Computed values

Q: What does DFT-r2SCAN give for Ti2Rh9Sn (P4/mmm)?
A: The Ti 3d partial density of states at the Fermi level per eV per Ti atom is 0.62, the Rh 4d partial density of states at the Fermi level per eV per Rh atom is 0.70, the Sn 5s partial density of states at the Fermi level per eV per Sn atom is 0.085 and the Sn 5p partial density of states at the Fermi level per eV per Sn atom is 0.22.